Computed values

Q: What does DFT-r2SCAN give for the (100) surface of tetragonal Fe2B (I4/mcm) (ending in half a plane of B over Fe)?
A: The workfunction is 4.69 eV.
Experimentally, Fe2B (I4/mcm) has a work function of 3.3 eV.

Q: What does r2SCAN+rVV10 give for the (001) surface of In2SnTe (I-42d) (ending in half a plane of In over SnTe, from the bulk band edges)?
A: The ionization potential is 4.45 eV.